When mercury incorporated on the gallium sublattice (Hg_Ga) (site 2 of 2) in Al3Ga2InSb6 (space group Cm, no. 8) (1 of 6 replaced) is calculated with PET-MAD-S 1.6+D3(BJ) (machine-learned potential), the substitutional energy is 0.87 eV.
We ran PET-MAD-S 1.6 (machine-learned potential) on Ti substituting for Zr in Zr2ZnN (space group R-3m) (1 in 14) and found that its substitutional energy is -0.13 eV.
We ran r2SCAN+rVV10 on magnesium incorporated on the nickel sublattice (Mg_Ni) in fluorite-type nickel disilicide (1 of 16 replaced) and found that its substitutional energy is 4.29 eV.
When boron incorporated on the tellurium sublattice (B_Te) in Zr5Te4 (space group I4/m, no. 87) (1 of 12 replaced) is calculated with MACE-MPA-0 (machine-learned potential), the substitutional energy is 2.28 eV.
When Au substituting for Ni (next to 2 Cr, 2 Fe and 8 Ni) in CrFeNi6 (space group P4/mmm) (1 in 24) is calculated with r2SCAN, the substitutional energy is 0.61 eV.
When iron incorporated on the tin sublattice (Fe_Sn) in tin disulfide (SnS2) (space group I4_1/amd, no. 141) (1 of 8 replaced) is calculated with PET-OMat-S (machine-learned potential), the substitutional energy is 0.42 eV.
We ran PET-OMat-S (machine-learned potential) on gallium incorporated on the tin sublattice (Ga_Sn) (site 1 of 2) in Sn3Pd12Mo (space group P4/mmm, no. 123) (1 of 6 replaced) and found that its substitutional energy is 0.04 eV.
We ran LDA on lead incorporated on the germanium sublattice (Pb_Ge) in Al3PtMg3Ge2 (space group P-62m, no. 189) (1 of 6 replaced) (remark: doubtful: it includes the strain energy of another functional's geometry) and found that its substitutional energy is 0.94 eV.